Simulation summary

MnLaSiN (space group No. 129), Zn-for-Mn substitution, 1 out of 8 | PET-OMat-S (machine-learned potential) | substitution energy E_sub 0.57 eV
Pd7Pt2 (space group No. 189), (10-10) surface, d_slab = 19.7 Å | DFT (r2SCAN) | surface formation energy 1.59 J m-2
Sr2Bi3 (space group Pnna) | HSEsol | DOS near E_F (about ±0.4 eV) 0.265 states/eV per atom
ε-FeSi (space group No. 198), Sn-for-Fe substitution, 1 out of 16 | BLYP | total magnetic moment per cell 2.007 μB | maximum atom-resolved spin moment 0.457 μB
MgHg2SSe2 (space group Cmc21), (100) surface, 12.7 Å film | HSE12 (remark: doubtful: it includes the strain energy of another functional's geometry) | surface formation energy 0.15 J m-2
InB4N4P (space group No. 160) | DFT-PBEsol | formation energy per atom -0.25 eV atom⁻¹
AuCaSr2 (space group No. 62), (0 1 0) surface, d_slab = 5.2 Å | hybrid DFT (HSE06) | work function φ 2.39 eV
RbAgHgTe2 (space group C2/m), (100) surface, 6.9 Å film | hybrid DFT (HSE06) | calculated electronic band gap 1.46 eV
MoTa2Zr2C5 (space group No. 12) | hybrid DFT (HSE06) | DOS near E_F (about ±0.4 eV) 0.223 states/eV per atom
SnAlAu2Ba (space group No. 129), neutral Sn-on-Au antisite (4-fold site), 30-atom host supercell, chemical potentials taken from the elemental phases | DFT (r2SCAN) (remark: doubtful: a label or description may not fit the structure that was computed) | formation energy E_f 0.55 eV
ReW2O9 (space group No. 65), neutral Re-on-W antisite, calculated in a cell of 24 atoms | DFT-PBEsol | DOS near E_F (about ±0.4 eV) 0.267 states/eV per atom
BaSrCrO4 (space group P21/m), (110) surface, 8.0 Å film | DFT (r2SCAN) | magnetic moment 0.29 Bohr magnetons per atom
MgZn3SeTe3 (space group Cm) | r²SCAN+D3(BJ) | calculated direct band gap 1.498 eV
Zn8Ir, slab model of the (100) surface, ~8 Å slab cut parallel to {110} of the cubic parent structure, with Cd occupying the outermost Zn sites | hybrid DFT (HSE06) | work function φ 3.87 eV
CuFe3Sc2 (space group No. 194), (10-10) surface, d_slab = 4.2 Å | DFT (r2SCAN) | average nearest-neighbor distance ⟨d_NN⟩ 2.458 Å | slab thickness between the outermost nuclei 2.904 Å | shortest interatomic distance 2.263 Å
anticotunnite Mg2Si, (0 0 1) surface, d_slab = 4.0 Å | DFT (LDA) | work function φ 3.07 eV
AuSrAs (space group No. 187) | hybrid DFT (HSE06) (remark: doubtful: it includes the strain energy of another functional's geometry) | formation energy per atom -1.00 eV atom⁻¹
KO (space group Cmce), (110) surface, 7.2 Å film | SCAN+rVV10 (remark: doubtful: it includes the strain energy of another functional's geometry) | surface formation energy 0.49 J m-2
ZnHg3Se2Te2 (space group No. 160), (11-20) surface, d_slab = 11.0 Å | GAM (remark: doubtful: it includes the strain energy of another functional's geometry) | surface formation energy 0.04 J m-2
GaIn3SeS3 (space group No. 6), Pb-for-In substitution (next to 1 In and 3 S), 1 out of 12 | PET-OMat-S (machine-learned potential) | substitution energy E_sub 1.12 eV
In2PSb (space group Cm), (010) surface, 6.6 Å film | DFT-PBEsol | surface formation energy 0.54 J m-2
Zn2IrY8 (space group No. 12), (1 1 0) surface, d_slab = 14.5 Å | DFT (r2SCAN) | surface formation energy 1.07 J m-2
HgCdS2 (space group No. 115), (1 0 0) surface, d_slab = 6.2 Å | DFT (r2SCAN) | calculated direct band gap 1.527 eV
NbMnCoGa (space group F-43m) | DFT-PBEsol (remark: without LO-TO splitting) | highest Γ-point phonon frequency 268 cm-1